Simulation summary

PW91 run on W (space group Im-3m), (110) surface, 8.9 Å film finished: average DOS within approximately ±0.2 eV of the Fermi level = 0.737 states/eV per atom